MeSH adsorbed on bare RuAl(110), adsorbed without dissociation, 1.00/nm²
functional: vdW-DF2
remark: at best metastable, as a reacted form is lower in r2SCAN+rVV10
shortest S-Ru bond length between adsorbate and surface: 2.46 Å

diamond cubic Si in Fd-3m, Mo on Si's site, net spin 2 μB at charge 0 and 1 μB at charge -1
functional: DD-r2SCAN
charge-state transition level (0/-) referenced to the VBM: 1.11 eV
charge-state transition level (0/-) under the CBM: 0.04 eV
experimental value: Si (Fd-3m): defect level above the valence band = 0.3 eV (for Mo, acceptor)

a-InGaZnO (In:Ga:Zn = 1:3:2), Zn atom (bonded to 5 O and 1 H; to 6 O without the defect; 1.87 Å from the defect) at an O vacancy holding one H (charge -1; as H on metal; the missing O was bonded to 1 Ga and 3 Zn; nearest metals Ga at 1.6 Å, Zn at 1.6 Å, Ga at 2.0 Å, Ga at 3.2 Å and Ga at 3.3 Å)
functional: r2SCAN meta-GGA
remark: such values missed their lab check; a learned potential made the glass; it may ionize in a larger cell; metals trap two of the electrons, and in HSE06 such forms are almost never as stable as charge +1
⁶⁷Zn quadrupole coupling constant (C_Q): 10.5 MHz
quadrupole asymmetry parameter η: 0.46

hydroxylated monoclinic HfO2(-111) surface (2.3 terminal OH/nm², 2.3 bridging OH/nm²), C atom (in C9H21HfO3; bonded to H, O and 2 C; one of 3 alike) of the adsorbed product of the step O-H* + Hf(OiPr)4 → O-Hf(OiPr)3* + iPrOH, adsorbed at an areal density of 0.76/nm²
functional: PBEsol ΔSCF on r2SCAN+rVV10 geometries
remark: its lab check passed, but had no case like this; the product may have lower forms
C 1s binding energy (referenced to the vacuum level of the adsorbate-free surface, calibrated to one measured line): 291.84 eV

formation of CH3C(O)CC(CH3)O* and H* from acac* on the Ir(211) slab, acac: acetylacetonate
functional: rev-vdW-DF2
remark: this method missed its lab check
intrinsic activation energy of the surface step, from the adsorbed reactant: 0.55 eV

the gas-phase reaction Si(OiPr)4 → SiH(OiPr)3 + Me2CO
functional: ωB97M(2)//PBE0-D3(BJ)
remark: not checked against measurements
one-step activation enthalpy at 298 K: 296.7 kJ/mol

aqueous [CrCl(OH)(H2O)4]⁺, octahedral, quartet
functional: B3LYP-D4/C-PCM with no outer waters
harmonic wavenumber of the highest-frequency mode: 3804 cm-1

the first transition state in the aqueous cleavage of the Si-N bond of Si(NH2)3-N(CH3)2 (a cluster model of SiCN) by H3PO4, 3 further explicit waters, etchant at 1 mol/L, associative path; at this point: Si-O forms and H transfer
functional: B3LYP-D4/C-PCM
Si(central)–N(leaving) bond length: 1.916 Å
imag. freq. (abs. value): 63 cm-1
interatomic distance r(Si-O) for the developing bond: 2.558 Å
angle between the forming bond and the leaving-group bond: 172 deg

removal of one hydrogen atom from an isolated C3H6 molecule to leave CH3CCH2, parent molecule: propene
functional: r2SCAN-D4//ωB97X-D3(BJ)
remark: not checked against measurements
bond dissociation energy at 0 K: 4.30 eV

gas-phase electron-impact dissociative ionization POCl + e⁻ → Cl⁺ + PO + 2e⁻
functional: CCSD(T)//ωB97X-D3(BJ)
remark: not checked against measurements
0 K thermochemical threshold energy: 16.59 eV

GaF3(01-12) at its fivefold site, reaction Ga(NMe2)* + F* + Ga(NMe2)3(g) → Ga(NMe2)2* + GaF(NMe2)2(g) at a top Ga atom (originally bonded to 5 F), 2.01 nm² cell
functional: r2SCAN+rVV10
remark: not checked against measurements; a state may be metastable; a structure isn't fully relaxed; its electronic state is in doubt
reaction energy of the ligand's uptake: -1.34 eV

cubic cobalt disilicide in Fm-3m, #225, CaF2-type, under uniaxial tensile stress along [100]
functional: r2SCAN meta-GGA
remark: run without spin, though a magnetic state lies lower at the highest stress
E_strain at tensile strain ε = 1%: 0.5 meV/atom
E_strain at tensile strain ε = 2.5%: 3.1 meV/atom
E_strain at tensile strain ε = 5%: 11.9 meV/atom
E_strain at tensile strain ε = 7.5%: 25.6 meV/atom
E_strain at tensile strain ε = 10%: 43.7 meV/atom
E_strain at tensile strain ε = 12.5%: 65.3 meV/atom